DFT results

At the DFT (r2SCAN) level, Li2MgTiO4 in I-4m2 (remark: doubtful) shows a CBM effective mass of 0.81 m_e.
At the OFR2 level, a (10-11)-cut slab of Zr₃O₂ (roughly 12 Å in thickness, outermost Zr sites occupied by Hf) shows a mean density of states in a window of roughly ±0.2 eV centred on E_F of 0.537 states/eV per atom.
At the hybrid DFT (HSE06) level, KMgSbBr₆ in P312, No. 149 shows a calculated density of 3.433 g cm⁻³, an average distance from each atom to its closest neighbor of 2.777 Å, a cell length a of 7.116 Å, a c lattice constant of 7.332 Å and an average distance between Br and its 2 nearest neighbours of 2.751 Å.
According to DFT (r2SCAN), a (110) slab of CsCl-type RhZn (18.9 Å thin film) (remark: doubtful: the k-mesh, or the interpolation on it, may be too coarse) has a mean density of states in a window of roughly ±0.2 eV centred on E_F of 0.656 states/eV per atom.